Computed values

## amorphous gallium zinc oxide with an atomic Ga:Zn ratio of 1:5, O atom (bonded to 4 Zn; to 5 Zn without the defect; 3.14 Å from the defect) at interstitial H (charge +1; as a hydroxyl; nearest metals Zn at 2.3 Å, Zn at 2.3 Å, Zn at 2.4 Å, Zn at 2.6 Å and Zn at 2.9 Å)
r2SCAN results
remark: not checked against measurements; a learned potential made the glass; without the cell's charged background, about 0.2 eV higher per unit of positive charge; with the core hole its sign may differ
initial-state O 1s binding-energy shift (relative to its element's mean in the defect-free film): 0.01 eV
initial-state O 1s binding-energy shift (relative to the same atom without the defect): 0.14 eV

## Cp-to-CHCHCHCHCH conversion on Ir(100) (both species adsorbed)
r²SCAN+rVV10//rev-vdW-DF2 results
remark: the same calculation in rev-vdW-DF2 missed its lab check
activation barrier from the adsorbed reactant: 0.91 eV

## bare AlN(10-10), Cl atom (in Cl3Si; bonded to Si, and to Al of the surface; Cl-Si 2.24 Å, Cl-surface Al 2.34 Å) of the adsorbed product of the step Si2Cl6 → SiCl3* + SiCl3* (SiCl3 = trichlorosilyl), coverage 1.08 per nm²
r²SCAN on r²SCAN+rVV10 geometries results
remark: the product may have lower forms
Bader charge of Cl (ground state): -0.79 e
Bader charge of Cl (with the core hole, counting its charge): -0.07 e
adsorbate's gain of Bader electrons with the core hole (which overstates the charge transfer): 0.18

## the gas-phase insertion IrCl(CO)3 + SiF2 → Ir(SiClF2)(CO)3
CCSD(T)//ωB97X-D3(BJ) results
remark: the same calculation in ωB97M-V missed its lab check on transition metals' reaction enthalpies
reaction enthalpy at 298 K: -213.0 kJ/mol

## 4H-SiC [P6<sub>3</sub>mc], interstitial gold atom (Au<sub>i</sub>), 4H polytype, charge -1, on the Si site with 4 C at 1.88 to 1.89 Å, atom: C with 3 Si at 1.81 to 1.82 Å and 1 Au at 2.07 Å, 2.1 Å from the defect
r2SCAN results
Bader charge of C (ground state): -2.39 e
change in the Bader charge of C (from the perfect crystal): 0.34 e

## a-SiO<sub>2</sub> (normal density, bond-switching model), reaction Si-O + HCl → Si-Cl + H-O of one molecule with one Si-O bond, for cleavage of one 1.64 Å bond selected for a low transition-state energy, where the attacked Si has 4 O neighbors and the departing O has 2 Si neighbors, with an Si–O–Si angle of 113°
r²SCAN+rVV10 results
remark: this method missed its lab check on reaction energies; the glass is a bond-switching model
free energy of reaction (each gas at 1 bar, 25 °C): 0.91 eV
free energy of reaction (each gas at 1 bar, 400 °C): 1.47 eV
free energy of reaction (each gas at 1 bar, 900 °C): 2.17 eV

## Al(CH<sub>2</sub>CHCH<sub>2</sub>)Cl* on Al-terminated Ni<sub>2</sub>Al<sub>3</sub>(10-11)
rev-vdW-DF2 results
remark: this method missed its lab check
formation energy (against Al(s), CH4(g), HCl(g) and H2(g)): 0.12 eV

## initially bare Cu(110), then modified (added H: 1.4 per nm²), recoil ejection of CuH from the surface, kick along the outward normal to the group CuH as a whole with ligands that it shared with its neighbours, which has 7 Cu-Cu and 2 H-Cu bonds to the surface and whose Cu lies 0.51 Å below the highest atom, 0.72 nm² cell at 0 K, one trajectory after a recoil of 4.787 eV
r²SCAN molecular dynamics results
greatest force pulling the CuH back: 1.84 eV/Å
rise of the CuH at the greatest force: 1.38 Å
angle of its flight from the normal (as the CuH comes clear): 36 degrees
kinetic energy of its lateral motion (as the CuH comes clear): 0.14 eV
kinetic energy of its rotation and vibration (as the CuH comes clear): 0.03 eV
kinetic energy of the slab (as the CuH comes clear): 0.32 eV

## Mo<sub>3</sub>Si [Pm-3n], interstitial platinum atom (Pt<sub>i</sub>)
RPBE on r²SCAN geometries results
remark: not checked against measurements; a lower, disordered structure isn't counted
solution energy (against bulk Pt): 5.31 eV

## β-Si<sub>3</sub>N<sub>4</sub> [P6<sub>3</sub>/m], rhodium dopant on a silicon site (Rh<sub>Si</sub>), spin-1/2 center with charge 0, near-Cs symmetry
r²SCAN on HSE06 geometries results
net spin on all the N atoms: 0.40 electrons
net spin on all the Rh atoms: 0.55 electrons
net spin on all the Si atoms: 0.05 electrons

## H interstitial near the o-Hf<sub>0.5</sub>Zr<sub>0.5</sub>O<sub>2</sub>(100)/a-SiO<sub>2</sub> interface, site 6.2 Å deep in the orthorhombic Hf<sub>0.5</sub>Zr<sub>0.5</sub>O<sub>2</sub> from interface 2, bound to 1 O (charge +1) or to 1 Hf + 1 Zr (charge -1)
HISS results
remark: one site in one model; the H stays a proton, with its electrons on the stack's own atoms; its depth differs with its charge; the same calculation in HSE06 missed its lab check
effective correlation energy U (charge 0): -3.02 eV

## Co [Fm-3m], indium as a solute on the (111) face, referenced to indium replacing a surface-layer cobalt atom in the middle of the terrace, one solute per 7.3 Å of step, on unreconstructed vicinal (332) with terraces of width 11.3 Å and close-packed B steps exposing triangular microfacets
r²SCAN+rVV10 on rescaled PBEsol geometries results
remark: not checked against measurements
site energy (in place of a step-edge Co atom): -0.38 eV
site energy (in place of a top-layer Co atom at the step's foot): 1.53 eV
site energy (attached to the step as an adatom, with the extra Co atom at the bulk's energy): -0.17 eV
site energy (as an adatom on the terrace, with the extra Co atom at the bulk's energy): 0.32 eV

## N vacancy near the Si<sub>3</sub>N<sub>4</sub>/GaN interface, polar faces of GaN, GaN(000-1)/a-Si<sub>3</sub>N<sub>4</sub>, N face, interface 2, 1.8 Å into a-Si<sub>3</sub>N<sub>4</sub>, site coordinated by 3 Si
HISS results
remark: one site in one model; a metastable level in HSE06; the same calculation in HSE06 missed its lab check
transition level above valence band of GaN (+1/0): 3.42 eV
transition level above valence band of GaN (0/-1): 1.84 eV

## oxidative addition Pt(CH<sub>2</sub>CHCH<sub>2</sub>)<sub>2</sub>(g) + HBr(g) → PtH(CH<sub>2</sub>CHCH<sub>2</sub>)<sub>2</sub>Br(g)
ωB97X-D3(BJ) results
activation entropy at 298 K and 1 bar (from separated reactants, singlet path): -134.2 J/(mol K)
zero-point contribution to the activation enthalpy (from separated reactants, singlet path): 3.8 kJ/mol

## the gas-phase dissociative ionization e⁻ + VPhCl3 → VCl3 + Ph⁺ + 2 e⁻
ωB97M-V//ωB97X-D3(BJ) results
remark: not checked against measurements
thermochemical threshold energy at 0 K: 10.14 eV

## gas-phase dissociative ionization e⁻ + CoCl2(OMe2) → CoCl(OMe2) + Cl⁺ + 2 e⁻
CCSD(T)//ωB97X-D3(BJ) results
remark: not checked against measurements
thermochemical threshold energy at 0 K: 16.72 eV